- clean (0001) surface of ruthenium, reaction Hf(OtBu)4 → C16H35HfO4* + H* (by C-H scission; Hf(OtBu)4 = tetrakis(tert-butoxo)hafnium) at a full inhibitor layer of pyridine (bound by pyridine → pyridine*; 2.5 per nm²), 10 Pa gas pressure, 1.57 nm² cell: transition-state theory on r2SCAN+rVV10 (remark: not checked against measurements; assumes that the H is carried off; the inhibitors move aside, over an unknown barrier; with estimated vibrations) log10 of the net rate per site in s⁻¹, ignoring competing reactions (150 °C) -9.6, log10 of the net rate per site in s⁻¹, ignoring competing reactions (250 °C) -8.9, log10 of the net rate per site in s⁻¹, ignoring competing reactions (350 °C) -8.4
- non-crystalline Si3N4 with 4.3 surface NH2 and 4.3 surface NH per square nanometer, reaction N-H* + HfCl4 → N-HfCl3* + HCl at a full inhibitor layer of butyltrihydroxysilane (bound by Si(nBu)(OH)3 + NH2* → SiC4H11O3* + NH3; 3.4 per nm²), 10 Pa gas pressure, 1.16 nm² cell: transition-state theory on HSE06-D3(BJ)//r2SCAN+rVV10 (remark: not checked against measurements; an unconfirmed saddle; its edge-sharing tetrahedra may be unusually reactive; one patch of a glass that a learned potential made; the separated products may be too high; the slab has a lower form; with estimated vibrations) log10 of the net rate per site in s⁻¹, ignoring competing reactions (150 °C) -16.2, log10 of the net rate per site in s⁻¹, ignoring competing reactions (250 °C) -13.5, log10 of the net rate per site in s⁻¹, ignoring competing reactions (350 °C) -11.6
- a-SiO2 with a surface OH coverage of 4.1 per nm², reaction O-H* + HfCp2Cl2 → O-Hf(C5H5)Cl2* + CpH (HfCp2Cl2 = dichlorobis(cyclopentadienyl)hafnium) at a full inhibitor layer of (dimethylamino)trimethylsilane (bound by SiMe3(NMe2) + H* → SiC3H9* + C2H7N; 2.8 per nm²), 10 Pa gas pressure, 1.45 nm² cell: transition-state theory on optB88-vdW//r2SCAN+rVV10 (remark: not checked against measurements; a higher saddle may lie on the way; a spectator ligand has slipped on or left its metal; one patch of a glass that a learned potential made; the slab has a lower form; with estimated vibrations) log10 of the net rate per site in s⁻¹, ignoring competing reactions (150 °C) -38.4, log10 of the net rate per site in s⁻¹, ignoring competing reactions (250 °C) -31.7, log10 of the net rate per site in s⁻¹, ignoring competing reactions (350 °C) -27.1
- clean (110) surface of tungsten, reaction MoO2Cl2 → MoO2Cl* + Cl*, 10 Pa gas pressure, 1.13 nm² cell: transition-state theory on rev-vdW-DF2//r2SCAN+rVV10 (remark: this method missed its lab check on sticking probabilities; an upper limit; no saddle was found; the adsorbed molecule has a nearly broken bond) log10 of the net rate per site in s⁻¹, ignoring competing reactions (150 °C) 4.3, log10 of the net rate per site in s⁻¹, ignoring competing reactions (250 °C) 4.2, log10 of the net rate per site in s⁻¹, ignoring competing reactions (350 °C) 4.2, log10 of the net rate per site in s⁻¹, ignoring competing reactions (450 °C) 4.1